Simulation summary

r2SCAN gives a neutral P-site vacancy (next to 3 Cu) in hexagonal Sr2CoCuP2 (space group No. 187) (simulation box of 24 atoms) (remark: doubtful) a net spin moment of the cell of 5.025 μB.

HSE06 gives Cr substituting for Zn in wurtzite ZnSe (space group No. 186) (site fraction 1/18) a net spin moment of the cell of 4 μB and a largest spin moment on one atom of 3.643 μB.

r2SCAN predicts that Fe substituting for Al in rock-salt AlN (site fraction 1/16) has a net spin moment of the cell of 5 μB and a largest spin moment on one atom of 3.945 μB.

HSE06+D3(BJ) predicts that Ti substituting for Bi (site 1 of 2) in rhombohedral Bi3Se4 (space group No. 166) (site fraction 1/12) has a net spin moment of the cell of 2.15 μB and a largest spin moment on one atom of 1.607 μB.

WC predicts that Lu substituting for Sr in SrWO4 (space group C2/c) (1 in 4) (remark: doubtful: the moment doesn't fit the electron count, so bands are partly filled on this k-mesh) has a net spin moment of the cell of 0.877 μB and a largest spin moment on one atom of 0.491 μB.

r2SCAN predicts that a neutral Ag-on-Hf antisite in orthorhombic AgInHfS4 (space group No. 74) (simulation box of 56 atoms) has a net spin moment of the cell of 1 μB and a largest spin moment on one atom of 0.188 μB.

r2SCAN gives Na substituting for Mg in orthorhombic Mg2InSbN4 (space group No. 31) (site fraction 1/16) a net spin moment of the cell of 1 μB and a largest spin moment on one atom of 0.580 μB.

r2SCAN gives neutral interstitial As in tetragonal ordered In0.75Ga0.25As (space group No. 115) (simulation box of 32 atoms) (remark: doubtful: the moment doesn't fit the electron count, so bands are partly filled on this k-mesh) a net spin moment of the cell of 0.706 μB and a largest spin moment on one atom of 0.133 μB.